First-principles data

[r²SCAN-D4//ωB97X-D3(BJ)] gas-phase dissociation AsCl2(NEt2) → AsCl2 + NEt2 (remark: not checked against measurements): bond dissociation energy at 0 K = 2.30 eV
[ωB97M-V//ωB97X-D3(BJ)] dissociation of HfClBr into HfBr and Cl in the gas phase (remark: not checked against measurements; spin-contaminated): bond dissociation energy at 0 K = 5.30 eV
[B2GP-PLYP-D3(BJ)//ωB97X-D3(BJ)] dissociation of RuO2Cl2 into RuOCl2 and O in the gas phase (remark: not checked against measurements; a ground state's spin is unsure): bond dissociation energy at 0 K = 4.15 eV
[CCSD(T)//ωB97X-D3(BJ)] dissociation of AsFBr into AsF and Br in the gas phase (remark: not checked against measurements): bond dissociation energy at 0 K = 2.63 eV
[B2GP-PLYP-D3(BJ)//ωB97X-D3(BJ)] gas-phase dissociation i-Si4H10 → Si(SiH3)3 + H (remark: not checked against measurements): bond dissociation energy at 0 K = 3.48 eV
[CCSD(T)//ωB97X-D3(BJ)] gas-phase dissociation InMeF2 → InMeF + F (remark: not checked against measurements): bond dissociation energy at 0 K = 4.82 eV
[CCSD(T)//ωB97X-D3(BJ)] dissociation of ZrH2F into ZrHF and H in the gas phase (remark: not checked against measurements): bond dissociation energy at 0 K = 3.20 eV
[PBE0-D3(BJ)//ωB97X-D3(BJ)] gas-phase dissociation Se(NEtMe)(OH) → Se(OH) + NEtMe (remark: not checked against measurements): bond dissociation energy at 0 K = 2.16 eV
[r²SCAN-D4//ωB97X-D3(BJ)] the gas-phase dissociation Hhfac → hfac + H, parent molecule: hexafluoroacetylacetone (enol), hfac: the neutral radical of the hexafluoroacetylacetonato ligand (remark: not checked against measurements): bond dissociation energy at 0 K = 4.11 eV
[ωB97M-V//ωB97X-D3(BJ)] the gas-phase dissociation CFBr3 → CBr3 + F (remark: not checked against measurements): bond dissociation energy at 0 K = 4.49 eV
[r²SCAN-D4//ωB97X-D3(BJ)] dissociation of SiClBr2I into SiClBrI and Br in the gas phase (remark: not checked against measurements): bond dissociation energy at 0 K = 3.64 eV
[B2GP-PLYP-D3(BJ)//ωB97X-D3(BJ)] the gas-phase dissociation MoCpCl(CO)2 → MoCp(CO)2 + Cl (remark: not checked against measurements; a ground state's spin is unsure): bond dissociation energy at 0 K = 4.00 eV
[r²SCAN-D4//ωB97X-D3(BJ)] the gas-phase dissociation MgF(OH) → MgF + OH (remark: not checked against measurements): bond dissociation energy at 0 K = 4.43 eV
[PBE0-D3(BJ)//ωB97X-D3(BJ)] dissociation of MoSCl2 into MoSCl and Cl in the gas phase (remark: not checked against measurements): bond dissociation energy at 0 K = 4.11 eV
[PBE0-D3(BJ)//ωB97X-D3(BJ)] dissociation of BOI into BI and O in the gas phase (remark: not checked against measurements): bond dissociation energy at 0 K = 8.50 eV
[CCSD(T)//ωB97X-D3(BJ)] gas-phase dissociation BMe2Cl → BMe2 + Cl (remark: not checked against measurements): bond dissociation energy at 0 K = 5.33 eV
[CCSD(T)//ωB97X-D3(BJ)] dissociation of RuBr2 into RuBr and Br in the gas phase (remark: not checked against measurements; includes a large, rough spin-orbit shift): bond dissociation energy at 0 K = 3.40 eV
[CCSD(T)//ωB97X-D3(BJ)] dissociation of SiBrI2 into SiI2 and Br in the gas phase (remark: not checked against measurements): bond dissociation energy at 0 K = 2.20 eV
[ωB97M-V//ωB97X-D3(BJ)] dissociation of SOBr2 into SOBr and Br in the gas phase (remark: not checked against measurements): bond dissociation energy at 0 K = 1.51 eV
[CCSD(T)//ωB97X-D3(BJ)] dissociation of CoOF into CoO and F in the gas phase (remark: not checked against measurements; some of this molecule's thresholds have a large triples correction): bond dissociation energy at 0 K = 5.07 eV
[PBE0-D3(BJ)//ωB97X-D3(BJ)] gas-phase dissociation ZnHEt → ZnH + C2H5 (remark: not checked against measurements): bond dissociation energy at 0 K = 2.71 eV
[B2GP-PLYP-D3(BJ)//ωB97X-D3(BJ)] gas-phase dissociation WOF4(OMe2) → WF4(OMe2) + O (remark: not checked against measurements): bond dissociation energy at 0 K = 7.65 eV
[B2GP-PLYP-D3(BJ)//ωB97X-D3(BJ)] the gas-phase dissociation MoMeF2 → MoMeF + F (remark: not checked against measurements): bond dissociation energy at 0 K = 5.44 eV
[B2GP-PLYP-D3(BJ)//ωB97X-D3(BJ)] the gas-phase dissociation SiMe(OEt)2 → Si(OEt)2 + CH3 (remark: not checked against measurements): bond dissociation energy at 0 K = 1.68 eV
[B2GP-PLYP-D3(BJ)//ωB97X-D3(BJ)] the gas-phase dissociation MnH(CO)5 → Mn(CO)5 + H (remark: not checked against measurements): bond dissociation energy at 0 K = 2.54 eV
[PBE0-D3(BJ)//ωB97X-D3(BJ)] cleavage of the Co(CO)(NO)(OH2)–CO bond in gas-phase Co(CO)2(NO)(OH2) (remark: not checked against measurements): bond dissociation energy at 0 K = 1.23 eV
[B2GP-PLYP-D3(BJ)//ωB97X-D3(BJ)] gas-phase dissociation SnMe3(NSi2H6) → SnMe3 + NSi2H6 (remark: not checked against measurements): bond dissociation energy at 0 K = 3.89 eV
[r²SCAN-D4//ωB97X-D3(BJ)] the gas-phase dissociation InH2Ph → InH2 + Ph (remark: not checked against measurements): bond dissociation energy at 0 K = 2.89 eV
[ωB97M-V//ωB97X-D3(BJ)] the gas-phase dissociation MnCp(NH2) → MnCp + NH2 (remark: not checked against measurements): bond dissociation energy at 0 K = 3.39 eV
[r²SCAN-D4//ωB97X-D3(BJ)] gas-phase dissociation ZrCl3(NHMe) → ZrCl3 + NHMe (remark: not checked against measurements): bond dissociation energy at 0 K = 3.88 eV
[B2GP-PLYP-D3(BJ)//ωB97X-D3(BJ)] the gas-phase dissociation AlMe3(CO) → AlMe3 + CO (remark: not checked against measurements): bond dissociation energy at 0 K = 0.29 eV
[B2GP-PLYP-D3(BJ)//ωB97X-D3(BJ)] the gas-phase dissociation ZnEt2(OMe2) → ZnEt(OMe2) + C2H5 (remark: not checked against measurements): bond dissociation energy at 0 K = 2.85 eV